DFT results

| Formula | System | Theory | Remark | Saddle-point energy relative to the isolated reactants [eV] | Highest barrier measured from an on-path minimum [eV] |
|---|---|---|---|---|---|
| a-SiO₂ (4.1 OH/nm²) | reaction O-H* + HfCp(NMe2)3 → O-Hf(C5H5)(NMe2)2* + HNMe2 (HfCp(NMe2)3 = (cyclopentadienyl)tris(dimethylamido)hafnium), 1.45 nm² cell | ωB97M-V//r2SCAN+rVV10 | r2SCAN+rVV10 missed its lab check on barriers; one patch of a glass that a learned potential made; the slab has a lower form | -1.71 | 0.14 |